First-principles data

| Compound | Space group | Theory | Average distance from the In site to its 11 nearest neighbors [Å] |
|---|---|---|---|
| In3Ni4Si3 | Pm | DFT-PBEsol | 2.816 |